DFT results

Task: estimate the HSE06 (on a learned potential's structures, which DFT didn't relax again where its forces were small, with any size correction from that potential's own relaxations, and in HSE06's lattice) result for NiAs-type barium oxide (remark: here with no correction for the supercell's size).
Answer: O vacancy migration barrier along the lowest-energy path (HSE06) 0.19 eV

Task: estimate the r²SCAN result for ordered LiHf₀.₅Zr₁.₅N₃ [C2/m].
Answer: theoretical density 6.55 g/cm3, E_hull (compound itself excluded from the hull) 49 meV atom⁻¹ and cohesive energy 6.29 eV/atom

Q: What does r²SCAN give for the (0 1 1) surface plane of Cd₂TiO₄ [Pbam]?
A: The surface energy per unit area is 1.07 J/m².

Task: estimate the BEEF-vdW, on RPBE's structures result for the (1 1 0) surface plane of Ta₃Ga₂N [P4₁32].
Answer: BEEF-vdW-computed energy of adsorption for CO -2.33 eV

Q: What does r²SCAN give for the (1 1 0) surface plane of La₂Au₃Ge [Fmmm]?
A: The surface energy per unit area is 0.93 J/m².

Task: estimate the r²SCAN result for the (1 1 1̄) surface plane of ordered CdSiAs₁.₅P₀.₅ [C2].
Answer: surface energy per unit area 0.67 J/m²

Q: What does r2SCANh give for ZrZn8Si7Sb4As12 [P1]?
A: The computed band-gap energy (incl. SOC) is 1.34 eV, the theoretical density is 4.94 g/cm3 and the E_hull (compound itself excluded from the hull) is 87 meV atom⁻¹.

Q: What does r²SCAN give for HfTaV₄ [P4/mmm]?
A: The ΔE_f is -0.01 eV/atom.